DFT results

β-Si₃N₄ in P6₃/m, Si_N–O_N complex, charge -1, C1 symmetry, atom: the defect's O, with 2 Si as neighbours / r2SCAN / bond angle Si-O-Si 139 degrees
diamond cubic Si, Oᵢ–N_Si complex, charge 0, C1 symmetry, atom: the defect's O, with 2 Si as neighbours / r2SCAN / bond angle Si-O-Si 151 degrees
Si2N2O in Cmc21, O on N's site next to a vacancy of Si, charge -3, C1 symmetry, atom: the defect's O, with 2 Si as neighbours / r2SCAN / bond angle Si-O-Si 163 degrees